Calculated properties

r²SCAN+U+rVV10 shifted to the HSE06 gap run on Ag1 Cl5 Mn1 [No. 9] finished: refractive index at 589 nm (at 23° from a) = 2.29, refractive index at 589 nm (along b) = 2.69, refractive index at 589 nm (at 43° from c) = 3.07
r²SCAN+rVV10 shifted to the HSE06 gap run on As2 C4 F16 N2 S6 [No. 2] finished: refractive index at 589 nm (at 57° from b) = 0.00, refractive index at 589 nm (at 32° from c) = 1.84, refractive index at 589 nm (at 33° from a) = 2.11